Simulation summary

Calculations on cubic EuZn₁₃ (space group #226) with DFT-r2SCAN yield an electrons per atom (filled shells, Eu 5d) of 2.6, a band centre from the Fermi level (filled shells, Eu 5d) of -2.86 eV, an electrons per atom (filled shells, Eu 4f) of 6.9, a band centre from the Fermi level (filled shells, Eu 4f) of -0.40 eV, an electrons per atom (filled shells, Zn 3d) of 10 and a band centre from the Fermi level (filled shells, Zn 3d) of -8.07 eV.

With r2SCAN+rVV10, we obtain for CsAuPuTe3 (space group P21/m) an electron density of states mass of 5.8 m_e, an effective density of conduction states at 300 K of 3.5e+20 per cm³, a distance to the next conduction band of its spin of 0.00 eV, a hole mass of 2.0 m_e, a hole density of states mass of 3.7 m_e and an effective density of valence states at 300 K of 1.8e+20 per cm³.

Calculations on monoclinic Pd₆B (space group #15) with DFT-r2SCAN yield an elastic constant (C44) of 38.7 GPa, an elastic constant (C55) of 40.3 GPa, an elastic constant (C66) of 42.9 GPa, an elastic constant (C15) of -11.0 GPa, an elastic constant (C25) of 12.6 GPa and an elastic constant (C35) of 1.3 GPa.

Calculations on tetragonal Ca₂MgPt₄Ge₃ (space group #115) with DFT-r2SCAN yield a nearest neighbours (Pt–Ge) of 2.43 Å, a nearest neighbours (Mg–Pt) of 2.60 Å and a nearest neighbours (Ca–Ge) of 3.20 Å.

Calculations on monoclinic FrCu₂BrCl₂ (space group #11) with r2SCAN+rVV10 yield a hole mass (at 4° from the normal to the bc plane) of 4.5 m_e, a hole mass (along b) of 4.8 m_e and a hole mass (at 4° from c) of 8.7 m_e.

Calculations on 119Sn Mössbauer spectroscopy of tetragonal Ba₂Ag₃Zn₄Sn (space group #115) with DFT-r2SCAN yield an isomer shift against CaSnO3 or SnO2 (Sn) of 2.01 mm/s, a quadrupole splitting (Sn) of 1.05 mm/s, a field gradient Vzz (Sn) of -12.7 ×10²¹ V/m² and a field gradient's asymmetry (Sn) of 0.00.

With DFT-HSE06, we obtain for tetragonal LaCuGe (space group #109) a computed band gap of 0.00 eV.

With DFT-r2SCAN, we obtain for Hf3Zr3CoAl2 (space group P-62m) a formation energy of -0.35 eV/atom.

With DFT-r2SCAN, we obtain for cubic NbMnRuRh (space group #216) a magnetic moment of 1.23 μB/atom.

Calculations on trigonal CsPaPt₂Sb₂ (space group #164) with r2SCAN+rVV10 yield a mean interband ε2 from 800 to 2500 nm of 13.

Calculations on Ti5TaPt2 (space group P-4m2) with DFT-r2SCAN yield a plasma frequency of 3.34 eV, a rms Fermi velocity of 3.08 ×10⁵ m/s, a resistivity times mean free path of 14.6 ×10⁻¹⁶ Ω m², a lowest plasma frequency of 3.11 eV, a highest plasma frequency of 3.45 eV and a resistivity times mean free path along best axis of 13.9 ×10⁻¹⁶ Ω m².

Calculations on monoclinic K₃Sc₂InO₆ (space group #12) with DFT-r2SCAN yield an electrons per atom (filled shells, In 5p) of 0.7, a band centre from the valence band top (filled shells, In 5p) of -2.44 eV, an electrons per atom (filled shells, O 2p) of 5.1 and a band centre from the valence band top (filled shells, O 2p) of -1.28 eV.

With DFT-r2SCAN, we obtain for tetragonal Sr₂PtAg (space group #123) a nearest neighbours (Sr–Pt) of 3.18 Å and a nearest neighbours (Sr–Ag) of 3.37 Å.

With DFT-r2SCAN, we obtain for Ag5AuGa2 (space group Immm) an interband ε2 (3 eV) of 7.4 and an interband ε2 (5 eV) of 4.0.

With DFT-r2SCAN, we obtain for orthorhombic Y₂GaSn (space group #38) a plasma frequency of 3.40 eV, a rms Fermi velocity of 4.14 ×10⁵ m/s, a resistivity times mean free path of 18.7 ×10⁻¹⁶ Ω m², a lowest plasma frequency of 1.97 eV, a highest plasma frequency of 4.72 eV and a resistivity times mean free path along best axis of 9.77 ×10⁻¹⁶ Ω m².

With DFT-r2SCAN, we obtain for monoclinic Mg₂Mn₁₂As₇ (space group #6) a nearest neighbours (Mn–As) of 2.44 Å and a nearest neighbours (Mg–As) of 2.91 Å.

With DFT-r2SCAN, we obtain for trigonal La₆RhIr (space group #163) (remark: metallic, and in good metals electrons carry most of the heat) a bulk over shear modulus of 2.55, a longitudinal sound speed of 2.89 km/s, a transverse sound speed of 1.46 km/s, a mean sound speed of 1.64 km/s, a Debye temperature of 149 K and a minimum lattice thermal conductivity of 0.30 W/(m K).

With r2SCAN with spin–orbit coupling, we obtain for tetragonal CoRu₄Ir₄ (space group #139) a magnetic anisotropy constant of 3.89 MJ/m³, a magnetic anisotropy energy of 3.0 meV per magnetic atom and a spin magnetisation of 0.10 T.

With DFT-r2SCAN, we obtain for CaCdO2 (space group P4/mmm) an electron density of states mass of 0.21 m_e, an effective density of conduction states at 300 K of 2.5e+18 per cm³, a distance to the next conduction band of 3.65 eV, a hole mass of 0.89 m_e, a hole density of states mass of 2.9 m_e and an effective density of valence states at 300 K of 1.2e+20 per cm³.

With DFT-r2SCAN, we obtain for RbH2PO2 (space group Pnma) an electron effective mass of 1.20 m_e.

With DFT-r2SCAN, we obtain for tetragonal La₅Sc₄ (space group #139) (remark: metallic, and in good metals electrons carry most of the heat) a bulk over shear modulus of 1.69, a longitudinal sound speed of 3.36 km/s, a transverse sound speed of 1.93 km/s, a mean sound speed of 2.15 km/s, a Debye temperature of 201 K and a minimum lattice thermal conductivity of 0.40 W/(m K).

With r2SCAN+rVV10, we obtain for C9H8N4 (space group P42/n) a hole mass (in the ab plane) of 8.2 m_e and a hole mass (along c) of 28 m_e.

Calculations on LiLa2NbO6 (space group P21/c) with GW (G₀W₀@r2SCAN) yield a quasiparticle weight at valence top of 0.76 and a quasiparticle weight at conduction bottom of 0.80.

Calculations on tetragonal MnCo₅Al₄ (space group #123) with DFT-r2SCAN yield a mean Bader basin volume (Mn) of 10.5 Å³, a mean Bader basin volume (Co) of 16.7 Å³ and a mean Bader basin volume (Al) of 5.1 Å³.

With DFT-r2SCAN, we obtain for monoclinic FrRb(O₂)₂ (space group #12) an electron density of states mass of 2.6 m_e, an effective density of conduction states at 300 K of 1.1e+20 per cm³, a distance to the next conduction band of its spin of 0.00 eV, a distance to the conduction bottom of the other spin of 3.10 eV, a hole mass of 5.7 m_e and a hole density of states mass of 5.0 m_e.

With DFT-r2SCAN, we obtain for monoclinic Pd₆SnB₂ (space group #12) a mean Bader basin volume (Pd) of 16.6 Å³, a mean Bader basin volume (Sn) of 17.7 Å³ and a mean Bader basin volume (B) of 6.5 Å³.

Calculations on tetragonal Sc₄Rh₅Zn (space group #123) with DFT-r2SCAN yield a reflectance (450 nm) of 34 %, a reflectance (550 nm) of 45 %, a reflectance (633 nm) of 55 % and a reflectance (650 nm) of 57 %.

Calculations on orthorhombic KGd₂AgS₄ (space group #63) with DFT-r2SCAN yield a volume of 24.5 Å³/atom.

With r2SCAN+rVV10, we obtain for monoclinic (H₃O)SbBr₆·2H₂O (space group #14) an electrons per atom (filled shells, H 1s) of 0.4, a band centre from the valence band top (filled shells, H 1s) of -8.19 eV, an electrons per atom (filled shells, Br 4p) of 5.3 and a band centre from the valence band top (filled shells, Br 4p) of -1.38 eV.

With DFT-r2SCAN, we obtain for SrMnIrAs2 (space group I-4m2) a formation energy of -0.76 eV/atom.

With DFT-r2SCAN, we obtain for monoclinic Sr₂Cu(PO₄)₂ (space group #12) a largest spin moment within a sphere of 0.68 μB.

Calculations on hexagonal HfTa₂ (space group #194) with DFT-r2SCAN yield a unscreened plasma energy of free electrons of 3.20 eV, a least unscreened plasma energy over polarisations of 2.86 eV, a lowest plasmon of 20.32 eV, a sunlight absorbed by an opaque piece of 38 %, a daylight through a 10 nm film of 16 % and a width of hyperbolic range of 0.00 eV.